## Al$_2$PtCo [P2$_1$, No. 4]
LDA results
magnetic moment: 0.00 Bohr magnetons per atom

## C$_{28}$H$_{24}$N$_2$O$_4$Te$_4$ [P$\bar{1}$, No. 2]
r2SCAN+rVV10 results
hole effective mass (harmonic mean over directions): 2.016 m0

## Mo2CrS2Se4 [P3m1]
PBEsol+DMFT results
remark: not the ground state
long-time d-shell moment in the paramagnet (maximum over sites): 0.695 μB
largest unscreened (instantaneous) d-shell local moment: 2.158 μB
quasiparticle mass enhancement: 1.709

## AgAuLa$_2$Mg$_4$ [Amm2, No. 38], ordered, space group Amm2, 67% unlike pairs
r2SCAN results
computed E$_{gap}$: 0.00 eV